Calculated properties

N12 predicts that the beryllium selenide BeSe$_{2}$ [Pa$\bar{3}$] (remark: doubtful) has a mean electronic relative permittivity of 13.45 and a long-wavelength refractive index (mean over directions) of 3.668.
DFT (PBEsol) predicts that AlS$_{2}$SeTeTlZn [P1] (remark: doubtful) has a mean electronic relative permittivity of 10.16 and a long-wavelength refractive index (mean over directions) of 3.187.
DFT (PBEsol) gives AsCdHgI$_{3}$Zn [Pm] (remark: doubtful) a mean electronic relative permittivity of 7.091 and a long-wavelength refractive index (mean over directions) of 2.663.
r²SCAN+D4 predicts that aluminum tetraoxycarbide [Cmc2$_{1}$] has a mean electronic relative permittivity of 3.143 and a long-wavelength refractive index (mean over directions) of 1.773. Measurements on Al4CO4 (orthorhombic) find a refractive index of 1.985 (at 589 nm, least principal value).
DFT (PBEsol) gives BaSrZn2O4 [Pmn21] a mean electronic relative permittivity of 4.453 and a long-wavelength refractive index (mean over directions) of 2.110.
DFT (PBEsol) gives AgCdCl$_{6}$NaPb [R3] a mean electronic relative permittivity of 3.944, a long-wavelength refractive index (mean over directions) of 1.986 and a birefringence (extraordinary less ordinary index) of -0.006.
DFT (PBEsol) predicts that Cl$_{2}$HgSb$_{2}$Se$_{2}$ [C2/m] (under biaxial strain of +1.6% in the (001) plane) (remark: doubtful) has a mean electronic relative permittivity of 11.23 and a long-wavelength refractive index (mean over directions) of 3.351.
DFT (r2SCAN) predicts that AlAs$_{2}$In$_{2}$P [Cm] (remark: doubtful) has a mean electronic relative permittivity of 9.900 and a long-wavelength refractive index (mean over directions) of 3.146.
HLE16 predicts that BiCa$_{4}$IS$_{2}$ [I4/mmm] has a mean electronic relative permittivity of 5.779 and a long-wavelength refractive index (mean over directions) of 2.404.
DFT (PBEsol) predicts that CdS$_{3}$SeZn$_{3}$ [Amm2] (remark: doubtful) has a mean electronic relative permittivity of 6.590 and a long-wavelength refractive index (mean over directions) of 2.567.
DFT (LDA) predicts that Mg6SeS5 [P-62m] has a mean electronic relative permittivity of 5.741, a long-wavelength refractive index (mean over directions) of 2.396 and a birefringence (extraordinary less ordinary index) of 0.006.
DFT (PBEsol) gives Au2HPS4 [P1] (on the lattice of Ag2HPS4) (remark: doubtful) a mean electronic relative permittivity of 8.971 and a long-wavelength refractive index (mean over directions) of 2.995.
DFT (PBEsol) gives CsSScTe [R3m] (remark: doubtful) a mean electronic relative permittivity of 8.024 and a long-wavelength refractive index (mean over directions) of 2.833.
DFT (r2SCAN) gives BaSe$_{3}$Sr$_{5}$Te$_{3}$ [Cm] a mean electronic relative permittivity of 5.073 and a long-wavelength refractive index (mean over directions) of 2.252.
r²SCAN+D3(BJ) gives KNa2Sc3Se6 [Cm] a mean electronic relative permittivity of 6.067 and a long-wavelength refractive index (mean over directions) of 2.463.
DFT (PBEsol) predicts that MgCdZn2O4 [Pmm2] (remark: doubtful) has a mean electronic relative permittivity of 5.144, a mean lattice thermal conductivity at 300 K of 13.88 W/(m K), a mean lattice thermal conductivity at 300 K with a single isotope of each element of 14.58 W/(m K) and a long-wavelength refractive index (mean over directions) of 2.268.
DFT (PBEsol) predicts that CsTlIn2I4 [P2/m] (-1% uniaxial strain along [010]) has a mean electronic relative permittivity of 5.629 and a long-wavelength refractive index (mean over directions) of 2.373.
r²SCAN+D3(BJ) predicts that GaAlInB2N5 [Cm] (-0.8% biaxial strain in the (001) plane) has a mean electronic relative permittivity of 5.476 and a long-wavelength refractive index (mean over directions) of 2.340.
DFT (PBEsol) gives Rb2HfCl2I4 [C2/m] a mean electronic relative permittivity of 4.019 and a long-wavelength refractive index (mean over directions) of 2.005.
DFT (LDA) predicts that the cesium potassium bromide CsK$_{2}$Br$_{3}$ [P$\bar{3}$m1] has a mean electronic relative permittivity of 2.647, a long-wavelength refractive index (mean over directions) of 1.627 and a birefringence (extraordinary less ordinary index) of 0.009.
r²SCAN+D3(BJ) gives the potassium calcium tin oxide K$_{2}$CaSnO$_{4}$ [P2/m] a mean electronic relative permittivity of 3.336 and a long-wavelength refractive index (mean over directions) of 1.827.
BLYP gives the strontium oxide SrO$_{3}$ [Aea2] ([100]–[010] shear strain: +1.5%) a mean electronic relative permittivity of 2.985 and a long-wavelength refractive index (mean over directions) of 1.728.
DFT (PBEsol) predicts that Rb2AuAs [Cmcm] (remark: doubtful) has a mean electronic relative permittivity of 7.071 and a long-wavelength refractive index (mean over directions) of 2.659.
DFT (PBEsol) predicts that Al$_{2}$SSe$_{2}$ [Cc] has a mean electronic relative permittivity of 5.816 and a long-wavelength refractive index (mean over directions) of 2.412.